Simulation summary

According to PET-MAD-S 1.6+D3(BJ) (machine-learned potential), trigonal Mo₂W₂Se₇Te (P3m1, no. 156) has a formation enthalpy of -0.62 eV atom⁻¹. According to MACE-MPA-0 (machine-learned potential), rhombohedral Cd₄MgO₅ (R3̄m, no. 166) has a G_H of 48.69 GPa, a Young's modulus (Voigt–Reuss–Hill average) of 129.4 GPa, an elastic stiffness c11 of 188.4 GPa, an elastic stiffness c12 of 92.94 GPa, an elastic stiffness c13 of 91.53 GPa and an elastic stiffness c33 of 210.7 GPa. At the PBEsol0 level, monoclinic BiCuCl₄ (C2/m, no. 12) shows a calculated min. direct gap of 2.863 eV. At the PBEsol level, orthorhombic CdNaSb (Pnma, no. 62) (+2.4% biaxial strain in the (100) plane, other dimensions held) shows a calculated E_gap of 0.00 eV.